Calculated properties

| Compound | Space group | System | Functional | Remark | Result |
|---|---|---|---|---|---|
| cubic Sc<sub>2</sub>PdCu | Fm-3m, no. 225 | neutral V<sub>Cu</sub> defect, 32 atoms per supercell | MS0 | - | electronic density of states near the Fermi level (within about 0.4 eV) 0.662 states/eV per atom |
| VMoMn4 | F-43m | Fe substituting for Mn, 1 in 16 | r2SCAN | - | a 6.571 Å; average distance from the dopant site to its 6 nearest neighbors 2.335 Å; ΔV/V (per-atom volumes) -0.221 % |
| triclinic HPb<sub>2</sub>PF<sub>10</sub> | P-1, no. 2 | O<sub>F</sub> defect (site 3 of 5), with 10% oxygen | r2SCAN+rVV10 | - | a 4.342 Å; b-axis length 4.785 Å; average distance from the dopant site to its 3 nearest neighbors 2.355 Å; ΔV/V (per-atom volumes) -1.827 % |
| eta2-AlCu | - | Ga<sub>Al</sub> defect (next to 5 Al and 6 Cu), on 1 of 15 sublattice sites | r2SCAN | - | ΔE<sub>sub</sub> 0.27 eV |
| tetragonal Ta<sub>2</sub>MoCo | P4/mmm, no. 123 | (110) face, 4.5 Å thick film | SG4 | doubtful: it includes the strain energy of another functional's geometry | surface energy γ 2.68 J/m2 |
| rhombohedral Ba<sub>2</sub>CaBiO<sub>6</sub> | R-3, no. 148 | (11-20) face, 6.1 Å thick film | r2SCAN+D3(BJ) | - | electron work function 5.87 eV |
| ZnO2 | Pa-3 | Ge substituting for Zn, 1 in 8 | OFR2 | doubtful: it includes the strain energy of another functional's geometry | ΔE<sub>sub</sub> 1.92 eV |
| tetragonal Pt<sub>2</sub>AuGa<sub>2</sub> | P4/mbm, no. 127 | (100) face, 3.7 Å thick film | r2SCAN+D3(BJ)-ATM | - | surface energy γ 1.66 J/m2 |